DFT results

crystal; symmetry; case; functional; ΔEf [eV/atom]
Pd₄Tc₂N; R-3m; -; DFT (r2SCAN); 0.1
HgLiAs₂O₆; R-3; -; r2SCAN+rVV10; -1.4
VBaO₃F; Pnma; -; r2SCANh; -3.1
BiBa₂SbO₆; Fm-3m; -; hybrid DFT (HSE06); -2.0
BiCa₂; I4/mmm; -; r2SCAN+rVV10; -0.9
Mo₂TaN; P4/nmm; -; DFT (r2SCAN); -0.7
PtCa₃; Cmcm; -; DFT (r2SCAN); -0.6
CdLuCCl; P-3m1; -; r2SCAN+D4; -0.8
BiTlS₂; R-3m; -; DFT (r2SCAN); -0.5
InAg₂Lu; Fm-3m; -; DFT (r2SCAN); -0.3
K₅Cs₂O₂I₃; I4/mmm; -; r2SCAN+rVV10; -1.5
AuLiF₄; Ibam; -; r2SCAN+rVV10; -1.9
Hg₂SrO₂; C2/m; -; r2SCAN+rVV10; -1.5
TiB₂O₅; C2; -; r2SCAN+rVV10; -2.7
PbZnBO₃Br; P3; -; DFT (r2SCAN); -1.8
Sn₂Li; Pbam; spin polarisation off; DFT (r2SCAN); -0.2
MgKH₃; Pm-3m; -; HSE06+D3; -0.4
NbSnS₂; P6₃/mmc; -; rev-vdW-DF2; -1.0
Ag₃BrCl₂; P-3m1; -; DFT (r2SCAN); -0.6
NaTlCl3; R3; -; r2SCAN+rVV10; -1.5
MgLiI₃; R3; -; r2SCAN+rVV10; -1.3
BiHoPb₂O₆; R3; -; DFT (r2SCAN); -1.8
K2TiF6; P-3m1; -; r2SCAN+rVV10; -3.6
AlBe₂La; R-3m; -; DFT (r2SCAN); -0.1